- NiAs-type IrSn, (10-10) slab, 13.8 Å thin film: r2SCAN meta-GGA vacuum work function 4.47 eV
- Y<sub>2</sub>O<sub>3</sub> (R-3c, rhombohedral), (0001) slab, 10.1 Å thin film: GGA-PBE mean nearest-neighbour (NN) spacing 2.170 angstrom, height difference between the highest and lowest nuclei in the film 8.692 angstrom, shortest interatomic distance 2.063 angstrom
- TiMoPt<sub>2</sub>Ni<sub>2</sub> (Cm, monoclinic), (010) slab, 5.5 Å thin film: GGA-PBEsol mean nearest-neighbour (NN) spacing 2.457 angstrom, height difference between the highest and lowest nuclei in the film 4.298 angstrom, shortest interatomic distance 2.393 angstrom
- FeF<sub>2</sub> (P4<sub>2</sub>/mnm, tetragonal): GGA-PBEsol (remark: not the ground state) density of states within about 0.2 eV of the Fermi energy 0.479 states/eV per atom, spin polarization near E<sub>F</sub> -100 %, largest single-site spin moment (m<sub>max</sub>) 3.414 μ_B [measured: ordered moment = 4 μB (for Fe, 23 K)]